First-principles data

We ran r2SCAN+rVV10 shifted to the HSE06 gap on C₂H₇ClN₄S [P2₁/c, monoclinic] and found that its refractive index at 589 nm (along b) is 1.73, its refractive index at 589 nm (at 25° from a) is 1.87 and its refractive index at 589 nm (at 24° from c) is 1.91. When Cs₂Pa₂S₅ [Cmce, orthorhombic] is calculated with r2SCAN+rVV10 shifted to the HSE06 gap, the refractive index at 589 nm (along a) is 2.43, the refractive index at 589 nm (along b) is 2.25 and the refractive index at 589 nm (along c) is 2.25. We ran r2SCAN+U+rVV10 shifted to the HSE06 gap on Co₅(TeO₃)₄Br₂ [C2/c, monoclinic] and found that its refractive index at 589 nm (at 59° from a) is 2.07, its refractive index at 589 nm (at 25° from c) is 2.19 and its refractive index at 589 nm (along b) is 2.20. We ran r2SCAN shifted to the HSE06 gap on BaNdCuO₂(BO₃) [P4bm, tetragonal] and found that its refractive index at 589 nm (across c) is 2.22 and its refractive index at 589 nm (along c) is 1.87. We ran r2SCAN+rVV10 shifted to the HSE06 gap on BiSbTe₃ [P2/m, monoclinic] and found that its refractive index at 589 nm (along b) is 5.97, its refractive index at 589 nm (along a) is 5.80 and its refractive index at 589 nm (perpendicular to the ab plane) is 7.69. We ran r2SCAN+rVV10 shifted to the HSE06 gap on SmHoBr3 [C2/m] and found that its refractive index at 589 nm (at 6° from a) is 1.68, its refractive index at 589 nm (along b) is 2.24 and its refractive index at 589 nm (nearly perpendicular to the ab plane) is 3.00. When RbLi2SbI6 [R-3] is calculated with r2SCAN+rVV10 shifted to the HSE06 gap, the refractive index at 589 nm (across c) is 2.37 and the refractive index at 589 nm (along c) is 2.26. We ran r2SCAN shifted to the HSE06 gap on Sr₂AcAlO₅ [I4/mcm, tetragonal] and found that its refractive index at 589 nm (across c) is 1.90 and its refractive index at 589 nm (along c) is 1.91. When Ba₂YScTe₅ [Cmc2₁, orthorhombic] is calculated with r2SCAN+rVV10 shifted to the HSE06 gap, the refractive index at 589 nm (along a) is 3.19, the refractive index at 589 nm (along b) is 3.32 and the refractive index at 589 nm (along c) is 3.14. We ran r2SCAN+rVV10 shifted to the HSE06 gap on C₁₆H₁₆Ag₂F₆N₂O₆S₄ [P1̄, triclinic] and found that its refractive index at 589 nm (at 55° from b) is 1.61, its refractive index at 589 nm (at 36° from b) is 1.81 and its refractive index at 589 nm (at 29° from c) is 1.86. We ran r2SCAN+rVV10 shifted to the HSE06 gap on CsRbNa2Br4 [P2/m] and found that its refractive index at 589 nm (along b) is 1.69, its refractive index at 589 nm (along a) is 1.69 and its refractive index at 589 nm (perpendicular to the ab plane) is 1.70. We ran r2SCAN shifted to the HSE06 gap on Na₂CaCdAs₂ [Pmc2₁, orthorhombic] and found that its refractive index at 589 nm (along a) is 3.63, its refractive index at 589 nm (along b) is 3.52 and its refractive index at 589 nm (along c) is 3.54.